{"compound": "Sb2Ni4O9", "space_group": "P21", "method": "DFT (r2SCAN)", "computed band gap on the k-point mesh, which may exceed the true gap (0 if below 0.1 eV) [eV]": 0.00}
{"compound": "CaNi4Sb12", "space_group": "#204", "method": "DFT-PBE", "computed band gap on the k-point mesh, which may exceed the true gap (0 if below 0.1 eV) [eV]": 0.00}
{"compound": "Li3CrGe2", "space_group": "#15", "method": "DFT-PBE", "computed band gap on the k-point mesh, which may exceed the true gap (0 if below 0.1 eV) [eV]": 0.00}
{"compound": "Gd2NiGa12", "space_group": "#125", "method": "PBE+U", "computed band gap on the k-point mesh, which may exceed the true gap (0 if below 0.1 eV) [eV]": 0.00}